Simulation summary

(111) face of bare iridium, ordered monolayer of the thiol C6H6S (R-SH → RS* + ½ H2, R = phenyl), grafting density 3.93 molecules/nm², 2 per simulation cell by r²SCAN+rVV10 on rev-vdW-DF2 geometries (remark: not checked against measurements) → work function of the uncoated surface 5.65 eV
(111) face of bare aluminum, ordered monolayer of the alkyne C8H6 (R-C≡CH → RCC* + ½ H2, R = phenyl), grafting density 4.15 molecules/nm², 2 per simulation cell by rev-vdW-DF2 (remark: not checked against measurements) → work function of the uncoated surface 4.23 eV
bare Cu(100), ordered monolayer of the phosphonic acid C11H23O3P (R-PO(OH)2 → RPO3H* + ½ H2, R = undec-10-enyl), 4.51 molecules per nm², 2 per cell by optB88-vdW on rev-vdW-DF2 geometries (remark: not checked against measurements; noisy by about 0.05 eV) → work function of the uncoated surface 4.85 eV
(0001) face of bare titanium, ordered monolayer of the phosphonic acid C4H11O3P (R-PO(OH)2 → RPO3H* + ½ H2, R = butyl), grafting density 4.49 molecules/nm², 1 per simulation cell by r²SCAN+rVV10 on rev-vdW-DF2 geometries (remark: not checked against measurements; r2SCAN+rVV10's magnetism here may be an artefact) → work function of the uncoated surface 4.62 eV